harmonic transition-state theory on r2SCAN+rVV10//rev-vdW-DF2 run on CH3CH2CH2CH3* → CH3CH2CH2CH2* + H* step on the Al-terminated γ-TiAl(110) slab (remark: the same calculation in rev-vdW-DF2 missed its lab check on barriers; a lower minimum than the products' lies just after the saddle; the slab's lower magnetic state isn't used) finished: log10 of the reverse rate constant in s⁻¹ at 300 °C, per site at unit coverages = 1.6
harmonic transition-state theory on rev-vdW-DF2 run on surface reaction SiI(ads) → I(ads) + Si(ads) on Si-terminated t-MoSi2(112), t = tetragonal (remark: this method missed its lab check on barriers) finished: log10 of the reverse rate constant in s⁻¹ at 300 °C, per site at unit coverages = 6.4
harmonic transition-state theory on rev-vdW-DF2 run on *AlH3Br → *AlH3 + *Br over Mo(110) (remark: this method missed its lab check on barriers; no saddle, as the path falls straight to the products; further bonds break past the saddle) finished: log10 of the reverse rate constant in s⁻¹ at 300 °C, per site at unit coverages = 9.5
harmonic transition-state theory on r2SCAN+rVV10//rev-vdW-DF2 run on surface reaction RuCl2(CO)3_ads + Al_ads → RuCl(CO)3_ads + AlCl_ads on Al-terminated RuAl(100) (remark: the same calculation in rev-vdW-DF2 missed its lab check on barriers) finished: log10 of the reverse rate constant in s⁻¹ at 300 °C, per site at unit coverages = 7.8
harmonic transition-state theory on r2SCAN+rVV10//rev-vdW-DF2 run on reaction H2* → 2 H* on Ru(0001) precovered with 1.9 PhEt per nm², 1.59 nm² cell, PhEt: ethylbenzene (remark: the same calculation in rev-vdW-DF2 missed its lab check on clean surfaces' barriers) finished: log10 of the reverse rate constant in s⁻¹ at 300 °C, per site at unit coverages = 7.2, log10(sr) at 300 °C, with sr the reactive sticking coefficient without blocking by the layer = 0.0
harmonic transition-state theory on RPBE//rev-vdW-DF2 run on *AlHBr2 → *AlBr2 + *H over W(110) (remark: a bond is so stretched that an adsorbate may be little more than its pieces) finished: log10 of the reverse rate constant in s⁻¹ at 300 °C, per site at unit coverages = 7.5
harmonic transition-state theory on rev-vdW-DF2 run on surface reaction SiH2Cl2(ads) → SiHCl2(ads) + H(ads) on CoSi(100) (Co/Si termination, Co precoverage 20.5 nm⁻²), 1.17 nm² surface supercell (remark: this method missed its lab check on clean surfaces' barriers; an adsorbed state may be short-lived; the saddle is mainly another motion than the bond's breaking; further bonds break past the saddle) finished: log10 of the reverse rate constant in s⁻¹ at 300 °C, per site at unit coverages = -7.3
harmonic transition-state theory on r2SCAN+rVV10//rev-vdW-DF2 run on the reaction Al(CH3CH(CH2)CH3)(Cp)* → Al(CH3CH(CH2)CH3)* + (Cp)* on Al/Co-terminated CoAl(110) (remark: the same calculation in rev-vdW-DF2 missed its lab check on barriers; the slab's lower magnetic state isn't used) finished: log10 of the reverse rate constant in s⁻¹ at 300 °C, per site at unit coverages = 9.5
harmonic transition-state theory on RPBE//rev-vdW-DF2 run on dissociation step *SiF3CH3 → *CH3 + *SiF3 on the (111) facet of NiSi terminated by both Ni and Si finished: log10 of the reverse rate constant in s⁻¹ at 300 °C, per site at unit coverages = -11.2, log10 γ at 300 °C, γ = reaction probability per gas-surface collision = -21.5
harmonic transition-state theory on rev-vdW-DF2 run on hydrogen loss from adsorbed SiH2Br2 (SiH2Br2* → SiHBr2* + H*) on the Si/Ti-terminated C54-TiSi2(131) slab with bulk axes a < b < c (remark: this method missed its lab check on barriers; the barrier may be too low, as DFT didn't follow the whole path; it probably has a faster way to split) finished: log10 of the reverse rate constant in s⁻¹ at 300 °C, per site at unit coverages = 5.9, log10 γ at 300 °C, γ = reaction probability per gas-surface collision = 0.0
harmonic transition-state theory on rev-vdW-DF2 run on reaction HF* → F* + H* on Al-terminated θ-CuAl2(001) precovered with 10.9 F per nm², 1.46 nm² surface supercell (remark: this method missed its lab check on clean surfaces' barriers; the surface itself rearranges; the layer has a lower arrangement that the search missed; the barrier may be too high, as the path starts above the reactants' lowest state; counts from the reactant's rearranged layer; the top may be too high, as its layer is in a higher form than the reactant's; the search may have missed a lower arrangement of the layer; may include a further rebuilding of the surface; the saddle is mainly another motion than the bond's breaking) finished: log10 of the reverse rate constant in s⁻¹ at 300 °C, per site at unit coverages = -10.5
harmonic transition-state theory on RPBE//rev-vdW-DF2 run on reaction Rh(C2H4)2(Cp)* + O* → Rh(C2H4)2* + cyclo[CH(O)CHCHCHCH]* on Rh(111) (remark: the barrier may be too low, as DFT didn't follow the whole path; only an estimate, as no saddle converged) finished: log10 of the reverse rate constant in s⁻¹ at 300 °C, per site at unit coverages = -1.6
harmonic transition-state theory on RPBE//rev-vdW-DF2 run on reaction Ti(N(CH3)2)Cl2* → Ti(N(CH3)2)Cl* + Cl* on Al-terminated Al3Ti(110) (remark: the program warned about an electronic state) finished: log10 of the reverse rate constant in s⁻¹ at 300 °C, per site at unit coverages = 10.2
harmonic transition-state theory on RPBE//rev-vdW-DF2 run on elementary step cyclo[CH2CH2CH2CH2CH2]* → cyclo[CH2CH2CH2CH2CH]* + H* on the Ir(111) surface finished: log10 of the reverse rate constant in s⁻¹ at 300 °C, per site at unit coverages = 9.0, log10 γ at 300 °C, γ = reaction probability per gas-surface collision = -12.8
harmonic transition-state theory on rev-vdW-DF2 run on reaction Mo((CH3)3CN)N* → MoN* + (CH3)3CN* on Mo/N-terminated β-Mo2N(001) (remark: this method missed its lab check on barriers) finished: log10 of the reverse rate constant in s⁻¹ at 300 °C, per site at unit coverages = 8.1
harmonic transition-state theory on RPBE//rev-vdW-DF2 run on the reaction EtCpH* → (EtCp)* + H* on Ru/Si-terminated CsCl-type RuSi(110), EtCpH: 1-ethylcyclopentadiene finished: log10 of the reverse rate constant in s⁻¹ at 300 °C, per site at unit coverages = 8.6, log10 γ at 300 °C, γ = reaction probability per gas-surface collision = -13.9
harmonic transition-state theory on optB88-vdW//rev-vdW-DF2 run on SiIN(C(CH3)(NCH3))(CH3)* → Me-amd* + SiI* on Ni-terminated δ-Ni2Si(100) (b < a < c), Me-amd: N,N'-dimethylacetamidinate (remark: the same calculation in rev-vdW-DF2 missed its lab check on barriers; a bond is so stretched that an adsorbate may be little more than its pieces) finished: log10 of the reverse rate constant in s⁻¹ at 300 °C, per site at unit coverages = 7.8
harmonic transition-state theory on RPBE//rev-vdW-DF2 run on the reaction TaH3(cyclo[CCHCHCHCH])(Cp)* → TaH3(Cp)* + cyclo[CCHCHCHCH]* on Si-terminated TaSi2(10-12) (remark: the surface itself rearranges; the barrier may be too low, as DFT didn't follow the whole path) finished: log10 of the reverse rate constant in s⁻¹ at 300 °C, per site at unit coverages = 0.7
harmonic transition-state theory on r2SCAN+rVV10//rev-vdW-DF2 run on the reaction Al(C2H5)2* + TaBr5* → Al(C2H5)2Br* + TaBr4* on Al-terminated Al3Ta(110) (remark: the same calculation in rev-vdW-DF2 missed its lab check on barriers) finished: log10 of the reverse rate constant in s⁻¹ at 300 °C, per site at unit coverages = -1.2
harmonic transition-state theory on RPBE//rev-vdW-DF2 run on reaction Al(CH3)* → Al* + CH3* on Al/Ni-terminated NiAl(110) precovered with 12.8 Al per nm², 0.94 nm² surface supercell (remark: the surface itself rearranges) finished: log10 of the reverse rate constant in s⁻¹ at 300 °C, per site at unit coverages = 8.4
harmonic transition-state theory on optB88-vdW//rev-vdW-DF2 run on breakdown of CCHCHCHC already adsorbed on Al/Sc-terminated Al3Sc(111) into CHCHCHC* and adsorbed C (remark: the same calculation in rev-vdW-DF2 missed its lab check on barriers; an adsorbed atom has sunk below the surface) finished: log10 of the reverse rate constant in s⁻¹ at 300 °C, per site at unit coverages = -1.3
harmonic transition-state theory on RPBE//rev-vdW-DF2 run on SiCl3I_ad → SiCl2I_ad + Cl_ad on IrSi (011) (Si-terminated, axes b < a < c) (remark: further bonds break past the saddle) finished: log10 of the reverse rate constant in s⁻¹ at 300 °C, per site at unit coverages = -8.6, log10 γ at 300 °C, γ = reaction probability per gas-surface collision = -15.4